{"compound": "amorphous InGaZnO4 of low density (4.75 g/cm³)", "system": "In atom (with a share of the trapped electrons; neighbours O at 2.15, 2.15 and 2.22 Å; nearest metal Zn at 2.67 Å; 3.53 Å from the defect) at interstitial H (charge -1; as a hydroxyl; nearest metals Zn at 2.4 Å, In at 2.5 Å, Zn at 2.5 Å, Zn at 2.9 Å and Ga at 3.1 Å)", "method": "r²SCAN", "remark": "not checked against measurements; a learned potential made the glass; metals trap two of the electrons, and in HSE06 such forms are almost never as stable as charge +1; without the cell's charged background, about 0.2 eV higher per unit of positive charge; with the core hole its sign may differ", "In 1s XPS binding energy shift (initial-state approximation) referenced to the mean of all In sites in the defect-free film [eV]": 0.24, "initial-state In 1s core-level binding energy shift relative to the same atom in the defect-free structure [eV]": 0.45}
{"compound": "amorphous In-Ga-Zn oxide (In:Ga:Zn = 2:1:1)", "system": "In atom (neighbours O at 2.01, 2.10, 2.16, 2.32 and 2.45 Å; nearest metal In at 3.08 Å), defect-free, quenched sample 3", "method": "r²SCAN", "remark": "not checked against measurements; a learned potential made the glass", "In 1s XPS binding energy shift (initial-state approximation) referenced to the mean of all In sites in the defect-free film [eV]": 0.76}